Computed values

Within HSE06 hybrid DFT, the point defect Re_Zr in m-zirconium oxide (in its lowest form at each charge) (remark: the supercell may bias an open shell's anisotropy; not checked against measurements) is found to have a formation energy sensitivity to equibiaxial tensile strain in the (001) plane for the defect with charge 0, ∂E_form/∂ε of 78 meV/% and a slope of defect formation energy vs. axial tensile strain, uniaxial stress in the [100] direction, q = 0 of -1 meV/%.